Computed values

Within RPBE on rescaled PBEsol geometries, an Ir(100) slab (space group Fm-3m, #225) (unreconstructed surface) (remark: not checked against measurements) is found to have a surface formation energy of 2.63 J m-2. Within LDA on r2SCAN+rVV10 geometries, an unsupported 6-cation-layer HfO₂ (001) slab cleaved from the monoclinic P21/c phase (oxygen replaced with nitrogen on both faces, 1 × (3 out, 2 in) per face per 26 Å² cell) (remark: not checked against measurements) is found to have a surface formation energy (mean of both faces, relative to the crystal and free NH3 and H2O at 0 K) of 5.22 J m-2, an energy with respect to the bulk monoclinic (P21/c) phase and isolated NH₃ and H₂O molecules at 0 K of 1432.9 meV per cation, a reaction energy per 3 O replaced by 2 N in the bare film, consuming NH₃ and releasing H₂O (negative if favorable) of 5.326 eV and an absolute vacuum-level difference between the two surfaces of 0.00 eV. Within PBEsol on r2SCAN+rVV10 geometries, a (0001) slab in vacuum with 2 cation layers cleaved from bulk wurtzite GaN (space group P6_3mc) ((2×2) surface cell, OH⁻ on the positive face and H⁺ on the negative face, 3 of each added per 35 Å²) (remark: not checked against measurements) is found to have a surface formation energy (mean of both faces, relative to the crystal and free H2O at 0 K) of 0.17 J m-2 and a ΔE vs. bulk WZ (P63mc) + free H₂O at 0 K of 95.2 meV per cation. Within RPBE//rev-vdW-DF2, the (0001) surface of Ru (space group P63/mmc) (remark: not checked against measurements) is found to have a surface formation energy of 2.38 J m-2. Within optB88-vdW//rev-vdW-DF2, a ZrSi₂(131) slab (space group Cmcm, #63) (outer planes as cut: Si2/ZrSi/Si/Zr at depths of 0.0/0.2/2.1/2.2 Å, axes: 3.7 × 14.8 × 3.7 Å) (remark: not checked against measurements) is found to have a surface formation energy (at mid-range chemical potentials) of 2.08 J m-2. a free-standing (110) film of 6 cation layers cut from non-polar orthorhombic (Pbcn) Hf0.5Zr0.5O2 (indexed on a 5.0 × 5.7 × 5.2 Å cell, Hf and Zr in alternate planes, bare) was studied in PBEsol in Quantum ESPRESSO on r2SCAN+rVV10 geometries (remark: not checked against measurements), where its surface formation energy (mean of both faces) equals 1.41 J m-2. The (10-11) surface of TaSi2 (space group P6422) (outer planes as cut: TaSi/Si/Si/Si at depths of 0.0/0.5/1.1/1.2 Å) was studied in rev-vdW-DF2 (remark: not checked against measurements), where its surface formation energy (at mid-range chemical potentials) equals 2.44 J m-2, its surface formation energy (Si-poor limit) equals 2.50 J m-2 and its surface formation energy (Si-rich limit) equals 2.38 J m-2. a self-standing TiO₂(111) film of 2 cationic layers derived from the bulk brookite structure (orientation given in the axes of a 9.2 × 5.4 × 5.1 Å cell, both faces clean) was studied in r2SCAN+rVV10 (remark: not checked against measurements), where its surface formation energy (mean of both faces) equals 1.21 J m-2 and its absolute vacuum-level difference between the two surfaces equals 0.11 eV. The (10-10) surface of VSi2 (space group P6222) (outer planes as cut: V2/Si/Si2/V at depths of 0.0/0.7/1.3/2.0 Å) was studied in rev-vdW-DF2 (remark: not checked against measurements), where its surface formation energy (at mid-range chemical potentials) equals 3.38 J m-2, its surface formation energy (Si-poor limit) equals 3.21 J m-2 and its surface formation energy (Si-rich limit) equals 3.55 J m-2. Within one-shot HSE06 on r2SCAN+rVV10 orbitals and geometries, a free-standing (110)-cut membrane of rutile-structured SnO₂ (P42/mnm) comprising 4 cationic layers (double-sided adsorption, 1 NH₃ per side per (2×1) cell of 43 Å²) (remark: not checked against measurements) is found to have a surface formation energy (mean of both faces, relative to the crystal and free NH3 at 0 K) of 0.64 J m-2, an energy above the bulk rutile polymorph (P42/mnm) plus free NH₃ at 0 K of 214.3 meV per cation and a total-energy change on adsorption per NH₃ added to the pristine slab (negative if stabilizing) of -1.546 eV. a slab model of the orthorhombic Pbcn ZrO₂ (100) surface (free-standing, 6 cation layers) (indexing cell 5.0 × 5.6 × 5.2 Å, biaxial strain: +3%, adsorbates: none) was studied in one-shot HSE06 on r2SCAN+rVV10 orbitals and geometries (remark: not checked against measurements; the Pbcn crystal isn't quite a minimum), where its surface formation energy (mean of both faces, relative to the equally strained crystal) equals 1.64 J m-2 and its energy with respect to strain-free monoclinic bulk (P21/c) equals 636.7 meV per cation. a free-standing (010) film of 5 cation layers cut from β (C2/m) Ga2O3 (indexed on a 12.2 × 3.0 × 5.8 Å cell, bare) was studied in r2SCAN on r2SCAN+rVV10 geometries (remark: not checked against measurements; it may have no barrier to the lower form; only metastable), where its surface formation energy (mean of both faces) equals 1.74 J m-2, its energy relative to the bulk β (C2/m) phase equals 749.9 meV per cation and its absolute vacuum-level difference between the two surfaces equals 0.78 eV.